When NaLiTa2Se4 (space group P-3m1) is calculated with r2SCAN, the effective mass of conduction electrons within the a–b plane is 0.70 m_e and the electron effective mass along c is 0.39 m_e. When LaRh₃Pd₂ (space group P6/mmm) is calculated with r2SCAN, the volume per atom is 17.7 Å³/atom. When Sr₂RhAuIn₄ (space group Amm2) is calculated with r2SCAN, the imaginary part of the interband dielectric function at 3 eV is 13 and the imaginary part of the interband dielectric function at 5 eV is 4.1. When hexagonal antiperovskite Ba₃SbN is calculated with r2SCAN+rVV10, the energy separation ΔE to the next valence band is 0.15 eV. We ran r2SCAN+rVV10 on Y6InTe5 (space group C2/m) and found that its computed band gap with SOC is 0.00 eV. We ran r2SCAN on LiURuO6 (space group P-31c) and found that its formation energy from the elements is -2.24 eV atom⁻¹. When Au₃In₂Bi (space group Cmcm) is calculated with r2SCAN, the average Bader volume of Au is 24.3 Å^3, the average Bader volume of In is 20.6 Å^3 and the average Bader volume of Bi is 26.9 Å^3. We ran r2SCAN on ScNb2Si2 (space group P4/mbm) and found that its L* value is 77, its CIELAB a* is -1, its b* coordinate in CIELAB colour space is 1 and its chroma (C*ab) is 1. When Ba₂Co₂Ge₂C (space group P-1) is calculated with r2SCAN, the occupation n_4p per Ge atom is 3.4, the normalized first moment of the occupied Ge 4p projected density of states about EF is -2.44 eV, the occupation n_2p per C atom is 3.4 and the normalized first moment of the occupied C 2p projected density of states about EF is -3.58 eV. We ran r2SCAN+rVV10 on Ba₂AgN (space group R3m) and found that its average Bader volume of Ba is 27.9 Å^3, its average Bader volume of Ag is 37.5 Å^3 and its average Bader volume of N is 19.6 Å^3. We ran r2SCAN on Sr₂Cu₂TeSF₂ (space group P4mm) and found that its formation energy from the elements is -2.19 eV atom⁻¹. We ran r2SCAN on ScNiPdAl (space group F-43m) and found that its absorption cross section per unit volume of a small sphere in water from 400 to 700 nm is 23 μm²/μm³ and its absorption cross section per unit volume of a small sphere in water from 700 to 1350 nm is 6.1 μm²/μm³. When CdHfSiO₅ (space group C2/c) is calculated with r2SCAN, the electron effective mass along b is 0.39 m_e, the me* at 14° from the (100) plane normal is 0.45 m_e and the electron effective mass along a direction 14° from [001] is 0.54 m_e. We ran r2SCAN on Ti₂Co₃Ni₃ (space group Pmmm) and found that its Bader partial charge averaged over Ti sites is 1.42 e, its Bader partial charge averaged over Co sites is -0.39 e and its Bader partial charge averaged over Ni sites is -0.56 e. We ran r2SCAN on Zr₄MnNiP₂ (space group Pm) and found that its zz component of the Mn electric-field-gradient tensor in its principal axis system is 3.51 ×10²¹ V/m², its EFG asymmetry parameter η at the Mn site is 0.63, its Mn NQCC (absolute value) is 28.0 MHz, its Mn NQR frequency ν_NQR (highest line) is 7.87 MHz, its zz component of the Ni electric-field-gradient tensor in its principal axis system is 2.19 ×10²¹ V/m² and its EFG asymmetry parameter η at the Ni site is 0.48. We ran r2SCAN+U on Ac₃FeGa₂O₉ (space group P-3m1) and found that its average Bader volume of Fe is 7.0 Å^3, its average Bader volume of Ga is 6.5 Å^3, its average Bader volume of Ac is 19.8 Å^3 and its average Bader volume of O is 11.8 Å^3. When Ag(O₂)F (space group C222₁) is calculated with r2SCAN, the electron effective mass along c is 4.7 m_e, the electron m* (∥ a) is 9.4 m_e and the electron effective mass along b is 11 m_e. We ran r2SCAN+rVV10 on K₂HgS₂ (space group Pbcm) and found that its volume per atom is 29.7 Å³/atom. When LiAmTi₂O₆ (space group Pmc2₁) is calculated with r2SCAN shifted to the HSE06 gap, the energy at which direct absorption first reaches 1 per micrometre is 3.26 eV, the computed onset–gap separation (E_onset − E_gap) is 0.06 eV, the energy at which direct absorption first reaches 10 per micrometre is 3.33 eV, the α at 589 nm (direct transitions only) is 0.00 per μm and the photovoltaic efficiency limit of a 0.5 μm film from direct optical transitions is 1.9 %. We ran HSE06 on La₂MgTiO₆ (space group P2₁/c) and found that its computed smallest direct gap is 4.94 eV and its computed band gap with SOC is 4.93 eV. When ordered Ti₂Ge₀.₅Si₀.₅N (space group P-6m2) is calculated with r2SCAN, the average interband contribution to Im(ε) in the 800–2500 nm range is 33. When BaPaS₃ (space group Pnma) is calculated with r2SCAN+rVV10, the mean energy of the filled sulfur 3p states measured from the valence band edge is -3.47 eV. When VMnPd₄ (space group Pmmm) is calculated with r2SCAN, the incompressibility is 162 GPa. When Hf₄TaC₅ (space group I4/m) is calculated with r2SCAN, the incompressibility is 265 GPa. When BaTh(PO₄)₂ (space group C2/c) is calculated with r2SCAN shifted to the HSE06 gap, the long-wavelength index of refraction is 1.73, the ion-clamped dielectric constant is 3.00, the real part of the complex refractive index at 589 nm is 1.75, the long-wavelength birefringence is 0.028, the birefringence value (Δn) at λ = 589 nm is 0.030 and the V-number is 73. When MnRh₅Al₄ (space group P4/mmm) is calculated with r2SCAN (remark: metallic, and in good metals electrons carry most of the heat), the bulk-to-shear modulus ratio is 1.79, the compressional wave velocity is 6.53 km/s, the transverse sound velocity is 3.69 km/s, the Debye velocity is 4.11 km/s, the characteristic Debye temperature Θ is 515 K and the minimum phonon thermal conductivity is 1.4 W/m·K. When Rb₂NaInI₄ (space group P2/m) is calculated with r2SCAN+rVV10, the volume per atom is 42.8 Å³/atom. When K₂GeI₂Cl₂ (space group I4/mmm) is calculated with r2SCAN+rVV10, the basal-plane hole effective mass is 0.16 m_e. We ran r2SCAN on Nb₃MoMn₂ (space group P4/mmm) and found that its imaginary part of the interband dielectric function at 3 eV is 21 and its imaginary part of the interband dielectric function at 5 eV is 15. We ran HSE06 on RbTl3Br8 (space group C2/m) and found that its computed bandgap energy is 2.72 eV. When Sr₂ZnS₃ (space group Pnma) is calculated with r2SCAN, the shear modulus G is 31.6 GPa, the Young's modulus is 78.9 GPa, the ν is 0.25, the ρ is 3.94 g/cm^3, the B is 52.3 GPa and the elastic anisotropy index Aᵁ is 0.23. When SrGeAs₂ (space group C2/c) is calculated with r2SCAN+rVV10, the energy above the ground-state hull is 52 meV/atom, the cohesive energy per atom is 3.72 eV atom⁻¹ and the ρ is 4.89 g/cm^3.